Pd5SbGe in P4/mmm / HSE / density of states N(E) averaged over approximately EF ± 0.2 eV 0.285 states/eV per atom
FeHfF6 in R-3m / GGA-PBEsol / V/N 16.5 Å^3/atom
Ga5PAs4 in Imm2 / PET-MAD-S 1.6 (machine-learned potential) / formation enthalpy -0.46 eV per atom
Ba2AlTaO6 in Fm-3m / r²SCAN / conduction-band effective mass 0.93 m0
Sc2S in P6_3/mmc, on the lattice of Sc2Se / HSE / computed band-gap energy 0.00 eV
Zn4HgTeS4 in P1 / HSE (remark: doubtful: it includes the strain energy of another functional's geometry) / formation energy referenced to the I-4 phases of HgZn4S5 and HgZn4Te5 24.47 meV per atom
Hg8SSe7 in P3m1 / GGA-PBEsol / elastic modulus C44 11.85 GPa / Poisson's ratio from the Hill-averaged bulk and shear moduli 0.376 / aggregate compressional wave velocity VP 2.972 km s⁻¹ / transverse elastic wave velocity in the polycrystal 1.325 km s⁻¹ / Debye temperature from elastic constants 145.8 K
AgCuSrSiSSe3 in P1 / GGA-PBEsol / incompressibility 43 GPa